At the GGA-PBEsol level, WMoO$_{6}$ (P2$_{1}$/m, #11) shows a minimum first-shell coordination distance d$_{min}$ of O of 1.718 Å and a longest O–X distance (X = first-shell neighbor) of 1.900 Å. At the GGA-PBE level, SiO2 (C2) shows a minimum first-shell coordination distance d$_{min}$ of O of 1.616 Å and a longest O–X distance (X = first-shell neighbor) of 1.652 Å. At the GGA-PBEsol level, Ta$_{3}$NbO$_{10}$ (Amm2, #38) (biaxial ε$_{∥}$ = -2.4%, (001) plane) (remark: doubtful) shows a minimum first-shell coordination distance d$_{min}$ of O of 1.838 Å. According to GGA-PBE, HfTiO$_{4}$ (P2$_{1}$/m, #11) has a minimum first-shell coordination distance d$_{min}$ of O of 1.955 Å and a longest O–X distance (X = first-shell neighbor) of 2.326 Å.